First-principles data

Within r2SCAN+SOC, neutral Sb on the Pd site (site 2 of 3) in Cu₂Pd₅Sb [Fmmm, no. 69] (32-atom cell) is found to have a near-Fermi-level density of states (DOS, window half-width ≈ 0.4 eV) of 0.433 states/eV per atom.
A neutral V interstitial in W2TiVO8 [Pmm2] (24-atom cell) was studied in MS-PBEl, where its near-Fermi-level density of states (DOS, window half-width ≈ 0.4 eV) equals 0.429 states/eV per atom, its near-EF spin polarization equals 12.95 %, its total spin magnetic moment of the cell equals 7.961 μ_B and its maximum local spin moment equals 2.573 μ_B.
Au substituting for Pt (next to 2 Ga, 8 Pt and 2 Ti) in TiPt6Ga [P4/mmm] (1 in 24) was studied in mBEEF, where its near-Fermi-level density of states (DOS, window half-width ≈ 0.4 eV) equals 0.429 states/eV per atom.
Within DFT-LDA, a Mg dopant on a Zn site in InZnLa [P6₃mc, no. 186] (1 in 8) is found to have a near-Fermi-level density of states (DOS, window half-width ≈ 0.4 eV) of 0.394 states/eV per atom.
Within r²SCAN, a Pb dopant on an In site in InTiHf₂C [P2/m, no. 10] (1 in 6) is found to have a near-Fermi-level density of states (DOS, window half-width ≈ 0.4 eV) of 0.604 states/eV per atom.
ordered TaWSe₃.₅Te₀.₅ [Pm, no. 6] was studied in BEEF-vdW, where its near-Fermi-level density of states (DOS, window half-width ≈ 0.4 eV) equals 0.476 states/eV per atom.
Within GGA-PBEsol, the neutral O vacancy (next to 1 Sc and 1 Ta) in Ta₂ScK₃O₉ [P3̄m1, no. 164] (30-atom cell) is found to have a near-Fermi-level density of states (DOS, window half-width ≈ 0.4 eV) of 0.379 states/eV per atom.
Within HSE, AlAgY [P3m1, no. 156] is found to have a near-Fermi-level density of states (DOS, window half-width ≈ 0.4 eV) of 0.389 states/eV per atom.